Simulation summary

## hydroxylated α-Al2O3(1-102), with 4.1 terminal OH and 4.1 bridging OH per nm², gain peak (mostly the bend of OH bonded to three Al; the 3rd highest in wavenumber of 3 such) in the infrared difference spectrum (after less before, reacting groups only, field normal to the surface, 20 cm-1 line width) of the step O-H* + HfCl4 → O-HfCl3* + HCl, 1.2 nm² cell
r2SCAN+rVV10 results
remark: such values missed their lab check in r2SCAN+rVV10; the product may have lower forms
harmonic normal-mode frequency: 1132 cm⁻¹

## a-Ga2O3, O atom (bonded to 3 Ga; 3.77 Å from the defect) at an O vacancy holding one H (charge -1; as H on metal; the missing O was bonded to 3 Ga; nearest metals Ga at 1.9 Å, Ga at 2.0 Å, Ga at 2.2 Å, Ga at 3.0 Å and Ga at 3.2 Å)
r2SCAN results
remark: not checked against measurements; a learned potential made the glass; metals trap two of the electrons; without the cell's charged background, about 0.2 eV higher per unit of positive charge; with the core hole its sign may differ
O 1s BE shift (initial state only) vs. mean O BE of the defect-free film: 0.06 eV
initial-state ΔBE(O 1s) vs. the same atom without the defect: 0.33 eV

## oxidative attack of H2O2 on the Si–Si bond of the SiGeSn model cluster Si(SiH3)(SnH3)(OH)-SiH3 in aqueous solution, 3 further explicit waters, etchant at 1 mol/L, multistep oxidation
ωB97M-V/SMD//B3LYP-D4 results
remark: this method missed its lab check
electronic energy of the reactant complex relative to the isolated reactants: -40.9 kJ mol⁻¹
Eel(TS1) − Eel(separated reactants) for Si–O bond formation with H transfer: 13.2 kJ mol⁻¹
adduct-intermediate electronic energy measured from the reactants at infinite separation: 7.2 kJ mol⁻¹
electronic energy of the second transition state relative to the separated reactants (Si-O forms, Si-Si breaks, O-O breaks and 2 H transfers): 50.9 kJ/mol
relative electronic energy of the product complex (separated reactants set to zero): -561.5 kJ mol⁻¹

## (111)-oriented germanium passivated with one hydrogen atom on each topmost atom, ordered monolayer of the alkene C8H8 (Ge-H* + R-CH=CH2 → Ge-CH2CH2R*, R = phenyl)
optB88-vdW on rev-vdW-DF2 geometries results
remark: not checked against measurements; a small difference, which magnifies errors
differential reaction energy per molecule from 3.61 to 4.81 molecules/nm² (negative = favorable): -1.3 eV

## formation of the [Sc(C2H5O7P2)(OH)(H2O)3]⁻ anion by H⁺ release from aqueous [Sc(C2H5O7P2)(H2O)4], ligand, in any protonation state: 1-hydroxyethane-1,1-diphosphonate
PBE0-D3(BJ)/SMD//B3LYP-D4 with no outer waters and a literature proton hydration energy results
remark: the same calculation in ωB97M-V/SMD missed its lab check; the method's mean absolute error on like measurements is 4.1 log units
negative base-10 logarithm of the acid dissociation constant at 25 °C: 5.0

## reaction Ru(CH2CHCHCH2)(PhEt)* → Ru(CH2CHCHCH)(PhEt)* + H* on Ru(10-15) precovered with 5.9 CO per nm², 1.69 nm² cell, PhEt: ethylbenzene
r2SCAN+rVV10//rev-vdW-DF2 results
remark: the same calculation in rev-vdW-DF2 missed its lab check on clean surfaces' barriers
change in transition-state energy from the clean surface, with both energies relative to the gas: 0.40 eV

## the gas-phase protolysis MnCp2 + PH3 → Mn(PH2)Cp + CpH
transition-state theory with Eckart tunneling on ωB97M-V//ωB97X-D3(BJ) results
remark: this method missed its lab check on rates; a ground state's spin is unsure
log10 per-collision reaction probability (HPL, 100 °C): -18.4
log10 per-collision reaction probability (HPL, 200 °C): -15.4
log10 per-collision reaction probability (HPL, 300 °C): -13.4
log10 per-collision reaction probability (HPL, 400 °C): -12.0

## aqueous cleavage of the Si-P bond of SiH2(OH)-PH2 (a cluster model of phosphorus-doped silicon) by F⁻ with NH4⁺, 3 further explicit waters, etchant at 1 mol/L, its parts already together, associative path
r2SCAN-D4/SMD//B3LYP-D4 results
remark: this method missed its lab check; the change with temperature is unreliable
log₁₀(k_TST/s⁻¹) per bond (80 °C, [preassociated etchant] = 1 M): 5.1

## Al2O3 on GaN(0001), O vacancy with added H (charge +1; 0.7 Å into the amorphous Al2O3 from the interface at the Ga face (0001) of GaN; nearest its centre are H at 0.0 Å, Ga at 1.6 Å and Al at 2.3 Å) in a stack
PBEsol on HSE06 geometries results
remark: atoms' shifts narrowly missed their lab check; one small model of the interface; the glass has partly ordered
defect-induced Ga 2p BE shift in the initial-state approximation (one atom, 1.6 Å from the defect center): 0.67 eV
defect-induced Al 2p BE shift in the initial-state approximation (one atom, 2.3 Å from the defect center): 0.65 eV
defect-induced Al 2p BE shift in the initial-state approximation (one atom, 2.4 Å from the defect center): 0.98 eV
defect-induced O 1s BE shift in the initial-state approximation (one atom, 2.6 Å from the defect center): 0.51 eV
defect-induced O 1s BE shift in the initial-state approximation (one atom, 2.7 Å from the defect center): 0.71 eV
defect-induced N 1s BE shift in the initial-state approximation (one atom, 2.8 Å from the defect center): 0.33 eV

## ferroelectric o-phase (Pca21) ZrO2 (001) layer between two grounded W (110) contacts, 8 cation planes thick, bcc W strained to fit the film, abrupt single-domain model, polarization counted from cubic fluorite, with 1 O removed for each outermost cation at its top interface, polarized away from the top interface
PBEsol with a finer k-mesh on r2SCAN+rVV10 geometries results
remark: not checked against measurements; includes any change in the interface's reconstruction
uncorrected ΔE_red (stoichiometric → reduced interface, vs. O2 at 0 K): 4.21 eV per O removed

## low-density non-crystalline InGaZnO4 (mass density 5.53 g/cm³), O atom (neighbours Ga at 1.81 Å (which has 5 O), Zn at 1.92 Å (4 O), Zn at 1.93 Å (4 O); 3.36 Å from the defect) at an O vacancy (charge 0; the missing O was bonded to 2 In and 1 Ga; nearest metals Ga at 1.2 Å, In at 1.8 Å, In at 2.6 Å, Ga at 3.3 Å and Zn at 3.6 Å)
LAK with a full core hole on r2SCAN geometries results
remark: such values missed their lab check; a learned potential made the glass
defect-induced shift of the same atom's O K-edge onset: 0.31 eV
O K-edge XANES centroid shift (same atom, with defect minus without): 0.16 eV

## gaseous Rh(iPr-amd)(C2H4), name: (N,N'-diisopropylacetamidinato)(ethylene)rhodium
binary-encounter-Bethe (BEB) theory on G0W0 levels//ωB97X-D3(BJ) results
remark: not checked against measurements
kiz (Maxwellian, Te = 2 eV): 2.6e-15 m³/s
kiz (Maxwellian, Te = 3 eV): 1.4e-14 m³/s
kiz (Maxwellian, Te = 5 eV): 7.2e-14 m³/s
kiz (Maxwellian, Te = 10 eV): 3.2e-13 m³/s

## Mo3Al (Pm-3n, no. 223), molybdenum vacancy hopping, self-diffusion, rich limits set by the pure elements or spontaneous vacancies, ignoring other compounds
PBEsol on r2SCAN geometries results
remark: the same calculation in r2SCAN missed its lab check; an upper bound; diffusion in real samples may be far faster
Q with thermal equilibrium vacancies (Mo-rich limit): 6.84 eV
Q with thermal equilibrium vacancies (Al-rich limit): 6.52 eV

## Mo(CO)6 adsorbed on H-precovered Mo(321) with 10.8 H atoms per nm², 1.67 nm² cell
rev-vdW-DF2 results
remark: it may split as it lands
shortest adsorbate-surface Mo-Mo bond length: 2.94 Å
smallest bond length between C of the adsorbate and Mo of the surface: 2.07 Å
smallest bond length between O of the adsorbate and Mo of the surface: 2.09 Å
maximum Mo-C bond length within the adsorbate: 2.46 Å
maximum C-O bond length within the adsorbate: 1.42 Å

## FeAl (Pm-3m, no. 221), in tension along [100], other stresses relaxed
RPBE results
true tensile stress at 1% strain: 1.65 GPa
true tensile stress at 2.5% strain: 3.93 GPa
true tensile stress at 5% strain: 7.29 GPa

## aqueous Ge(OH)3-OGe(OH)3 + OH⁻ reaction (Ge–O cleavage, GeO2 cluster model), 1 further explicit water, etchant at 1 mol/L, associative path
r2SCAN-D4/SMD//B3LYP-D4 results
remark: this method missed its lab check; the change with temperature is unreliable; with so few waters the barrier may be far off
log₁₀(k_TST/s⁻¹) per bond (80 °C, [etchant] = 1 M): 7.8

## solid Cr(C11H10)(CO)3 (C11H10 has SMILES C1=CC2CC1c1ccccc12), molecular crystal, space group Pna21, 4 formula units per primitive cell
rev-vdW-DF2 results
remark: this method missed its lab check on differences between like compounds
Δ_subE_ZPE: -4.3 kJ mol⁻¹

## breaking of the Si-N bond by H2F3⁻(aq) in SiN_x modeled as the cluster Si(NH2)2(OH)-NH2, 3 further explicit waters, etchant at 1 mol/L, a second alternative to the lowest path found, associative path
DLPNO-CCSD(T)/CBS//B3LYP-D4 plus ωB97M-V/SMD solvation results
remark: this method missed its lab check; ωB97M-V's Si-N barriers are far below those from measured etch rates
Gibbs free energy barrier at 25 °C (largest rise from the reactants or any preceding minimum): 35.5 kJ mol⁻¹

## ferroelectric o-phase (Pca21) Hf0.5Zr0.5O2 (001) layer between two grounded W (110) contacts, 8 cation planes thick, ordered alloy, bcc W strained to fit the film, abrupt single-domain model, polarization counted from cubic fluorite, with Mo in place of all the outermost cations and 1 O added for each outermost cation at its top interface, polarized away from the top interface
PBEsol on r2SCAN+rVV10 geometries results
remark: not checked against measurements; sensitive to spin
out-of-plane electric field Ez inside the film (negative if antiparallel to P): -0.9 MV/cm

## Pt on Zr's site in amorphous ZrB2, mean over sites
RPBE on r2SCAN geometries results
remark: not checked against measurements; a learned potential made the glass; some hops differ from the host atom's; some hops end in hardly any well; sites were chosen for an easy hop of the host's atom
Q − Q_self for the vacancy hop, with Zr as the self-diffusing atom (barrier difference less binding): -0.64 eV

## Si0.5Ge0.5(100)-(2×1), with one H on each dimer atom, reaction Si-H* + Sn(NMe2)4 → Si-Sn(NMe2)3* + HNMe2 (ligand exchange on a hydrogen-ended surface), 1.22 nm² cell
rev-vdW-DF2//r2SCAN+rVV10 results
remark: not checked against measurements; includes a rearrangement after desorption; one random arrangement of the alloy
energy of desorption of the gaseous product: -0.11 eV

## hexagonal La2O3, N(O)-Si(La), charge +3, at a 4-fold site of O, C1 symmetry, local vibrational mode: the 2nd highest of 5
RPBE at r2SCAN's lattice results
remark: its lab check passed, but had no case like this
mode frequency (harmonic): 900 cm⁻¹

## amorphous In-Ga-Zn oxide (In:Ga:Zn = 1:3:6), Zn atom (bonded to 4 O; 3.37 Å from the defect) at an O vacancy holding one H (charge +1; as H on metal; the missing O was bonded to 1 Ga and 2 Zn; nearest metals Zn at 1.8 Å, Ga at 1.8 Å, Ga at 2.8 Å, Zn at 2.9 Å and Zn at 3.4 Å)
r2SCAN results
remark: not checked against measurements; a learned potential made the glass; without the cell's charged background, about 0.2 eV higher per unit of positive charge; with the core hole its sign may differ
Zn 1s BE shift (initial state only) vs. mean Zn BE of the defect-free film: 0.44 eV
initial-state ΔBE(Zn 1s) vs. the same atom without the defect: 0.08 eV

## monoclinic (P21/c) Hf0.75Zr0.25O2 with Mg on 3.12% of the cation sites and compensating vacancies on 1.56% of the O sites, stress-free, one quasi-random Hf23Zr8MgO63 cell
PBEsol results
average low-frequency dielectric constant at constant strain: 18.4
smallest principal value of εr^S (static): 15.4
ε2^S (static, ε1^S ≤ ε2^S ≤ ε3^S, principal values): 19.1
largest principal static relative permittivity ε^S: 20.6

## the reaction Cu(hfac)(vtms)* → Cu(vtms)* + hfac* on Al/Cu-terminated θ-CuAl2(101), hfac: hexafluoroacetylacetonate, vtms: vinyltrimethylsilane, SiC5H12
harmonic transition-state theory on optB88-vdW//rev-vdW-DF2 results
remark: the same calculation in rev-vdW-DF2 missed its lab check on barriers; the surface itself rearranges
common logarithm of the rate constant of the back reaction in s⁻¹ per site, at 300 °C and unit coverages: 6.6

## phosphorus diffusion along the Σ11 (113)[1-10] symmetric tilt grain boundary in face-centered cubic copper
RPBE results
remark: the same calculation in r2SCAN missed its lab check
E_seg relative to the most stable bulk Cu site (negative = bound): -0.20 eV

## gas-phase protolysis Mo((CH3)3CN)2(N(CH3)2)2 + HI → Mo((CH3)3CN)2(N(CH3)2)I + HN(CH3)2
collision theory for hard spheres 5 Å across results
remark: not checked against measurements; no saddle was found, and the real rate may be far lower
log10 of an upper limit on the rate constant (cm³ molecule⁻¹ s⁻¹) at 100 °C in the high-pressure limit: -9.6
log10 of an upper limit on the rate constant (cm³ molecule⁻¹ s⁻¹) at 200 °C in the high-pressure limit: -9.6
log10 of an upper limit on the rate constant (cm³ molecule⁻¹ s⁻¹) at 300 °C in the high-pressure limit: -9.5
log10 of an upper limit on the rate constant (cm³ molecule⁻¹ s⁻¹) at 400 °C in the high-pressure limit: -9.5

## YAl3N4 (Cm, no. 8), Rh(Al) defect, an ordered alloy, on the 2a site with 4 N neighbours at a mean 1.95 Å, with the pure elements as reservoirs
HSE06 results
remark: a hybrid suits this metal reservoir poorly; not checked against measurements
E_form at the VBM (q = -2): 10.23 eV

## hydrogen-passivated germanium (110) surface outside the reaction site, reaction Cl* + H* → HCl(g) (recombinative desorption) at two top atoms that face each other across a trough (Ge-Cl and Sn-H), 1.36 nm² cell
HSE06-D3(BJ)//r2SCAN+rVV10 with a ωB97M-V cluster correction results
remark: r2SCAN+rVV10 missed its lab check on barriers; no saddle was found
activation energy Ea: 2.53 eV

## hydroxylated monoclinic HfO2(001), with 7.6 bridging OH per nm², then modified (OH replaced by F: 0.9 per nm²), recoil ejection of F from the surface, kick along the outward normal to the F atom, which has 2 F-Hf bonds to the surface and lies 0.60 Å below the highest atom, 1.06 nm² cell at 0 K
r2SCAN molecular dynamics results
remark: not checked against measurements
estimated final outward KE of ejected F following a recoil of 10.55 eV: 1.65 eV

## (111) superlattice composed of the perovskites BaTiO3 and CaTiO3, 2 and 2 cation planes in turn, stress-free, space group R3, pseudocubic axes a ≤ b ≤ c, single domain at 0 K and fixed strain
PBEsol results
remark: the same calculation in r2SCAN+rVV10 missed its lab check; the cell is polar, so this may be a frozen ferroelectric's response
lowest eigenvalue of ε(0): 46.2
middle principal value of the diagonalised static permittivity tensor: 79.0
largest principal static dielectric constant: 79.0

## wurtzite InN, Ir(In) defect
r2SCAN results
net atomic charge of Ir from Bader analysis, defect charge state +3: 1.45 e
net atomic charge of Ir from Bader analysis, defect charge state +2: 1.32 e